Computed values

Task: estimate the DFT (r2SCAN) result for Zr₄As₃PTe₂Se₂ (space group P1).
Answer: mean P–neighbor distance (6 nearest neighbors) 2.734 Å

Task: estimate the DFT (r2SCAN) result for Ba₃Sr₃As₂PBr₃ (space group Cm).
Answer: mean P–neighbor distance (6 nearest neighbors) 3.105 Å and mean As–neighbor distance (6 nearest neighbors) 3.153 Å

Task: estimate the r2SCAN+D3(BJ) result for La₄AsPBr₄ (space group C2/m).
Answer: mean P–neighbor distance (6 nearest neighbors) 2.957 Å and mean As–neighbor distance (6 nearest neighbors) 3.002 Å

Q: What does r2SCAN+D3(BJ) give for Hf4AsPTe4 (space group C2/m)?
A: The mean P–neighbor distance (6 nearest neighbors) is 2.619 Å and the mean As–neighbor distance (6 nearest neighbors) is 2.684 Å.

Task: estimate the DFT (r2SCAN) result for La6AsP3 (space group Cm).
Answer: mean P–neighbor distance (6 nearest neighbors) 2.977 Å and mean As–neighbor distance (6 nearest neighbors) 3.025 Å

Q: What does DFT (r2SCAN) give for TaNb3PN3 (space group Cm)?
A: The mean P–neighbor distance (6 nearest neighbors) is 2.423 Å and the mean N–neighbor distance (6 nearest neighbors) is 2.283 Å.

Q: What does DFT (r2SCAN) give for Y₆AsPSe₄ (space group C2/m)?
A: The mean P–neighbor distance (6 nearest neighbors) is 2.785 Å and the mean As–neighbor distance (6 nearest neighbors) is 2.845 Å.